r²SCAN gives vanadium on the silicon site at the undissociated 60° dislocation in silicon (space group Fd-3m) (Burgers vector 1/2⟨110⟩, line along ⟨110⟩, glide plane (111), core structure: glide set, with a 5/7 ring and its core atoms paired along the line, one defect per 15.4 Å of line) (remark: not checked against measurements) a transition level above the bulk valence band (0/-1, in the bulk) of 0.10 eV.
one-shot HSE06 on r2SCAN+rVV10 orbitals and geometries predicts that an unsupported (011) nanosheet comprising 8 cationic layers of orthorhombic Pca21-Hf<sub>0.5</sub>Zr<sub>0.5</sub>O<sub>2</sub> (P ∥ c, alternating Hf/Zr planes, 1 NH<sub>3</sub>(ads)/37 Å² on each face) (remark: not checked against measurements; the bare film is only metastable; it may have no barrier to the lower form; sensitive to the arrangement of H; only metastable) has a change in ionisation energy from the bare film (from the bulk band edge, mean of both faces) of 0.33 eV.
DD-RSH-CAM gives interstitial nickel in cubic dysprosium oxide (remark: a lower state may be missing; a further charge may be stable; this method missed its lab check) a lowest stable charge of 0.00 e.
PBEsol ΔSCF on r2SCAN+rVV10 geometries gives a C atom (in C4H12N2Si; bonded to 2 H and N) of the adsorbed product of the step N-SiH(NMe2)2* + H → N-SiH(NMe2)(NMeCH2)* + H2 (earlier: SiH(NMe2)3 binds at N-H and loses NMe2 as HNMe2) on β-Si<sub>3</sub>N<sub>4</sub>(0001) slab terminated by 6.0 NH<sub>2</sub> and 6.0 NH per square nanometer of surface (adsorbate coverage of 0.67 per nm²) (remark: its lab check passed, but had no case like this; the product may have lower forms; less sure, as electrons probably drifted into a level that the hole pulls down; about the mean of a spin-split line) a core-level C 1s binding energy (from the vacuum level of the adsorbate-free surface, calibrated to one measured line) of 288.67 eV.
HSE06-D3(BJ)//r2SCAN+rVV10 with a ωB97M-V cluster correction predicts that the reaction GeCl4(g) → GeCl3* + Cl* (dissociative adsorption) at the two atoms of one dimer (bare Ge and bare Ge) on hydrogen-passivated (2×1) reconstruction of the germanium (001) surface, outside the reaction site (slab model with a 2.56 nm² lateral cell) (remark: r2SCAN+rVV10 missed its lab check on barriers) has an activation barrier (from the adsorbed state) of 0.32 eV, a transition-state energy (relative to the separated reactants) of -0.29 eV, a reverse barrier of 2.40 eV and an overall barrier (largest rise from any state to a later one) of 0.32 eV.
r²SCAN gives a Ga atom (bonded to 5 O; 3.40 Å from the defect) at interstitial H (charge -1; as H on metal; nearest metals Zn at 1.7 Å, Ga at 2.0 Å, Zn at 2.0 Å, Ga at 3.1 Å and Zn at 3.2 Å) in amorphous indium gallium zinc oxide with an atomic ratio of In:Ga:Zn = 2:1:2 (remark: such values missed their lab check; a learned potential made the glass; usually not the lowest form at this charge) a quadrupole coupling C_Q of ⁷¹Ga of -18.7 MHz and a field-gradient asymmetry η of 0.74.
r2SCAN on HSE06 geometries predicts that a defect pair of lithium at the gallium position and nitrogen at the oxygen position in monoclinic gallium oxide (charge +1, spin 1, on the Ga site with 4 O at a mean 1.84 Å and the O site with 3 Ga at a mean 1.91 Å, about C1 symmetry, nucleus: Ga with 4 O at 1.83 to 1.85 Å, 3.99 Å from the atom with the most spin) (remark: the isotropic part lacks core polarization; in a test radical the isotropic part was over 25% off the all-electron value) has an isotropic ⁶⁹Ga hyperfine coupling a of 6.29 MHz and an axial ⁶⁹Ga hyperfine coupling b (A∥ = a + 2b) of 0.78 MHz.
r2SCAN+rVV10 predicts that a 5-atom Ag cluster on hydroxylated monoclinic HfO2(-111), with 2.3 terminal OH and 2.3 bridging OH per nm² (lowest flat-lying form) has a shortest Ag-Ag distance within the cluster of 2.65 Å, a shortest distance to a surface O atom of 2.32 Å, a net Bader charge on the cluster of 0.13 e, a net Hirshfeld spin moment on the cluster of 0.7 μB and an adhesion energy against the free cluster frozen in this shape (positive if bound) of 2.88 eV.
r2SCAN+rVV10 gives antipolar orthorhombic (Pbca) HfO2 with Ba on 6.25% of the cation sites and Mo on 6.25% of the cation sites (stress-free, one quasi-random Hf28Ba2Mo2O64 cell) (remark: not checked against measurements) a shortest edge of the pseudocubic cell of 5.047 Å, a middle edge of the pseudocubic cell of 5.101 Å and a longest edge of the pseudocubic cell of 5.243 Å.
PBE0-D3(BJ)/SMD//B3LYP-D4 gives the Si-H bond of Si(OH)<sub>3</sub>-H cleaved by HF with H<sub>3</sub>O⁺ in water (3 extra explicit H2O, [preassociated etchant] = 1 M, associative mechanism) (remark: this method missed its lab check) a Gibbs energy barrier at 25 °C (largest rise from the reactants or any minimum reached first) of 69.8 kJ/mol and a log10 of the Eyring rate per bond in s⁻¹ (25 °C, 1 mol/L of preassociated etchant) of 0.6.
ωB97X-D3(BJ) gives the gas-phase conversion of IrCl(CO)<sub>3</sub> to Ir(SiCl<sub>3</sub>)(CO)<sub>3</sub> via silylation by SiHCl<sub>3</sub> with release of HCl a Ir-Si distance (new bond in the first product) of 2.40 Å, a Ir-Si Mayer bond order (new bond in the first product) of 0.79, a Hirshfeld charge on the Ir in the first product of -0.09 e, a H-Cl distance (new bond in the second product) of 1.28 Å and a H-Cl Mayer bond order (new bond in the second product) of 0.99.
LDA predicts that a single layer of SnS-type GeSe (at -4% biaxial strain, in a form that is relaxed from a start with the two planes slid opposite ways, and the metals close together between the chalcogens, on the polar form's lattice) (remark: not checked against measurements; the gap closes, so it's sensitive to the k-mesh) has an energy relative to the polar form of 52.37 meV per 4-atom cell.